Calculated properties

O-vacancy defect near the interface between HfSiO4 and Si(001), 0.4 Å deep in a-HfSiO4 from interface 1 (top (001) surface of Si) | r2SCAN (remark: one site in one model; shallow levels aren't counted) | single stable charge state over the full range of EF in the Si gap: 0.00 e